Computed values

Co4Ir5(100) slab (space group I4/mmm, No. 139), 7.8 Å film by HSE06 hybrid DFT (remark: not the ground state; doubtful: the cells may be in different spin or electronic states, so their differences needn't come from the stated change) → magnetic moment 1.32 μB/atom